Calculated properties

low quartz (silica), C-Cu pair (C_O–Cu_i), spin-polarized, total moment 1 μB at charge state 0 and 0 μB at charge state -1, not the lowest-energy structure but a metastable one at charge state -1 by HISS (remark: such values missed their lab check) → full width at half maximum of the emission band at 0 K for electron capture at charge 0 0.61 eV, luminescence band width at 0 K for capture of a hole by the defect with charge -1 0.62 eV
diamond cubic Si [Fd-3m], As on Si's site next to interstitial Cl, net spin 1 μB at charge +1 and 0 μB at charge 0, in a metastable form at charge +1 by DFT-HSE06 (remark: it has rearranged away from the named sites; one charge is never the lowest (negative U); such values missed their lab check) → full width at half maximum of the emission band at 0 K for electron capture at charge +1 0.16 eV
beta-Si3N4 [P63/m], C on Si's site, net spin 1 μB at charge -1 and 0 μB at charge -2 by DFT-HSE06 (remark: one charge is never the lowest (negative U); such values missed their lab check) → luminescence band width at 0 K for capture of a hole by the defect with charge -2 0.83 eV
β-gallium oxide, C-vacancy pair (C_O–Vac_O), first O site 3-coordinate by Ga, mean 1.91 Å, second O site 4-coordinate by Ga, mean 2.01 Å, spin-only moments 1 μB (charge -1) and 0 μB (charge -2), charge -2 in a higher-lying local minimum by DD-r2SCAN (remark: one charge is never the lowest (negative U); the host also self-traps holes; such values missed their lab check) → luminescence band width at 0 K for capture of a hole by the defect with charge -2 0.50 eV
4H-silicon carbide, Y-on-Si substitution, Si(k) site, total magnetization 1 μ_B (q = 0) and 0 μ_B (q = -1) by DD-r2SCAN (remark: such values missed their lab check) → full width at half maximum of the emission band at 0 K for electron capture at charge 0 0.38 eV, luminescence band width at 0 K for capture of a hole by the defect with charge -1 0.33 eV
ZnO (zinc oxide), Os-on-Zn substitution, net magnetization 1 μB (q = +3), 0 μB (q = +2) by DD-r2SCAN (remark: such values missed their lab check) → full width at half maximum of the emission band at 0 K for electron capture at charge +3 0.46 eV
cubic Y2O3 [Ia-3], Ge on Y's site, on the Y site with 6 O neighbours at a mean 2.28 Å, net spin 1 μB at charge -2 and 0 μB at charge -3 by HISS (remark: the host also self-traps holes; such values missed their lab check) → luminescence band width at 0 K for capture of a hole by the defect with charge -3 0.50 eV
α-quartz GeO2 [P3121], S on O's site, net spin 1 μB at charge +1 and 0 μB at charge 0 by HISS (remark: the same atoms are lower as another defect; such values missed their lab check) → full width at half maximum of the emission band at 0 K for electron capture at charge +1 0.54 eV, luminescence band width at 0 K for capture of a hole by the defect with charge 0 0.52 eV
MgO (magnesium oxide), Ni-on-Mg substitution, net magnetization 0 μB (q = +2), 1 μB (q = +1) by DFT-HSE06 (remark: such values missed their lab check) → full width at half maximum of the emission band at 0 K for electron capture at charge +2 0.75 eV
monoclinic hafnium oxide [P21/c], S-vacancy pair (S_O–Vac_O), first O site 3-coordinate by Hf, mean 2.08 Å, second O site 3-coordinate by Hf, mean 2.08 Å, spin-only moments 0 μB (charge 0) and 1 μB (charge -1), charge 0 in a higher-lying local minimum by DD-r2SCAN (remark: one charge is never the lowest (negative U); the host also self-traps holes; such values missed their lab check) → luminescence band width at 0 K for capture of a hole by the defect with charge -1 0.47 eV
rhombohedral lanthanum aluminate [R-3c], Co-on-Al substitution, net magnetization 1 μB (q = +1), 0 μB (q = 0) by DFT-HSE06 (remark: such values missed their lab check) → full width at half maximum of the emission band at 0 K for electron capture at charge +1 0.51 eV
bixbyite indium oxide [Ia-3], N-vacancy pair (N_O–Vac_In), In site with 6 O ligands, mean bond length 2.19 Å, net spin moment 0 μB when the charge is +2 and 1 μB when it is +1 by DFT-HSE06 (remark: it has rearranged away from the named sites; one charge is never the lowest (negative U); the host also self-traps holes; such values missed their lab check) → luminescence band width at 0 K for capture of a hole by the defect with charge +1 0.56 eV